Compound & Space group & System & expt. & Theory & Result \\
\hline
MnNbO5 & #85 & - & - & r²SCAN+rVV10 & shear modulus 51 GPa; Young's modulus 117 GPa \\
Ba2Sr2ZrW3O6N6 & #5 & - & - & r²SCAN+rVV10 & net moment 0.00 μB/atom \\
Zr5Ge4 (001) surface & #92 & - & - & r2SCAN & surface energy 1.82 J/m2 \\
Li3TlF6 & #14 & - & - & DD-RSH-CAM with spin-orbit coupling & theoretical excess of the least direct gap over the band gap by DD-RSH-CAM 0.00 eV \\
PtIn7V7O28(SO4) & #1 & - & - & r²SCANh & density 4.91 g/cm³; energy above competing phases 25 meV/atom \\
Cd2Sb2O7 & Fd-3m & - & - & r2SCAN & bulk modulus 178 GPa \\
Ti4Os5Ge (221) surface & #11 & - & - & r2SCAN & work function 4.73 eV \\
Ba2AuI3 & #11 & - & - & r²SCANh & theoretical band gap 2.30 eV \\
LiBiO2 & Ibam & - & - & HSE06 & theoretical band gap 3.41 eV \\
Li2HgSn2F12 & #148 & - & - & evGW0 & theoretical band gap 7.55 eV \\
Au2InAlS4 & I-42m & - & - & r²SCAN+rVV10 & net moment 0.00 μB/atom \\
InGa14SbO24 (110) surface & #1 & - & - & r2SCAN & surface energy 0.50 J/m2 \\
Ti2W3N5 (001) surface & #38 & - & - & r2SCAN & surface energy 2.32 J/m2 \\
Sr2CaAl2As2P2 & #15 & carriers: holes & - & HSE06 with spin-orbit coupling where it matters, averaged at 300 K, over all directions & mean hole mass in HSE06 0.43 mₑ \\
FeNiSb & F-43m & - & saturation moment per atom 0.787 μB (C1_b half-Heusler) & r2SCAN & net moment 0.00 μB/atom \\
CaBe2Ge2-type SmNi2As2 & - & - & - & r2SCAN & density 8.56 g/cm³; energy above competing phases 4 meV/atom; states at Fermi level 0.33 per eV per atom \\